compound & space group & case & theory & remark & result \\
\hline
Ti$_4$Y$_2$O$_{11}$ & C2/c & electrons in the conduction band & HSE06 + SOC & The electrons are so heavy that they may hop rather than move in bands, which the calculation assumes & maximum PF/τ at 300 K 6.5 ×10¹⁰ W/(m K² s); maximum PF/τ at 600 K 7.5 ×10¹⁰ W/(m K² s); maximum PF/τ at 900 K 8.0 ×10¹⁰ W/(m K² s) \\
MoWSe$_4$ & P$\bar{3}$m1 & free holes & r2SCAN + SOC & The undoped crystal's own electrons and holes change the coefficient by 10 μV/K or more up to 10¹⁸ per cm³ at 900 K, and the second set's often at heavier doping and lower temperature too. Those values hang on the gap, and on giving electrons and holes the same relaxation time. r2SCAN usually makes a gap too narrow. HSE06 gives these bands a gap of 1.31 eV & maximum PF/τ at 300 K 5.6 ×10¹⁰ W/(m K² s); maximum PF/τ at 600 K 15 ×10¹⁰ W/(m K² s); maximum PF/τ at 900 K 27 ×10¹⁰ W/(m K² s) \\
half-Heusler VCoSn & F-43m & holes & HSE06 + SOC & - & maximum PF/τ at 300 K 47 ×10¹⁰ W/(m K² s); maximum PF/τ at 600 K 100 ×10¹⁰ W/(m K² s); maximum PF/τ at 900 K 120 ×10¹⁰ W/(m K² s) \\
Ca2MgSb2 & Cmc21 & electrons & HSE06 + SOC & - & maximum PF/τ at 900 K with a Seebeck coefficient of at least 100 μV/K in magnitude 19 ×10¹⁰ W/(m K² s) \\